Simulation summary

ZrTiGe (I4/mmm), (001) surface, 22.3 Å film | DFT (r2SCAN) | surface energy γ: 1.72 J m-2
ordered ScSBr0.5I0.5 (Pmm2) | rVV10 | lowest zone-center optical phonon frequency (negative if imaginary): 58.53 cm⁻¹
Pb4SSeTe2 (C2/m), (010) surface, 8.8 Å film | hybrid DFT (HSE06) | electron affinity: 3.43 eV
Ca6S5 (C2/m), v_S[0] (site 3 of 3), cell size N_atoms = 33 | PBEsol+D3(BJ) | theoretical widest band gap in the vicinity of the Fermi level: 1.579 eV | theoretical E_LUMO − E_HOMO: 0.000 eV
I2RbTl (R-3m), In_Tl, 1/7 substitution | DFT (PBEsol) | theoretical widest band gap in the vicinity of the Fermi level: 2.488 eV | theoretical E_LUMO − E_HOMO: 2.488 eV
CaCr3Ni3P6Sr2 (F222) | MACE-MPA-0 (machine-learned potential) | formation energy per atom: -0.77 eV atom⁻¹
In3La3Rh2 (P-62m), (10-10)-oriented surface, t_film = 19.8 Å | vdW-DF-cx (remark: doubtful: it includes the strain energy of another functional's geometry) | surface energy γ: 1.32 J m-2
Cd2MgO6Zn3 (Pm) | DFT (r2SCAN) | cell length a: 5.721 Å | cell length b: 3.313 Å | cell length c: 8.333 Å
Ni3TeO6-type FeMn2O6W, Mn_W[0], 40-atom cell, chemical potentials of the pure elements | DFT (r2SCAN) (remark: doubtful: the reference from which the result counts may be unsound) | ΔEf: 0.06 eV
Ti4W (P21/m) | DFT (PBEsol) | lowest zone-center optical phonon frequency (negative if imaginary): 57.78 cm⁻¹
beta-AuTi3, Na_Au, 1/8 substitution | DFT (r2SCAN) | substitution energy: 4.92 eV
WHg2TlF6 (Immm), Cl substituting for F (site 1 of 2), 1 in 18 | DFT (r2SCAN) | density of states N(E) averaged over approximately EF ± 0.4 eV: 0.770 states/eV per atom